Calculated properties

| formula | case | functional | remark | length of the shortest adsorbate-to-surface Mg-Ta bond [Å] |
|---|---|---|---|---|
| MgCp2 adsorbed on bare θ-TaN(0001), ending in Ta | associative (non-dissociative) adsorption at 1.12 nm⁻² | vdW-DF2 | partly dissociated, with a bond stretched by over 18%; the surface is metastable, as it has a lower form; at best metastable, as a reacted form is lower in r2SCAN+rVV10 | 2.89 |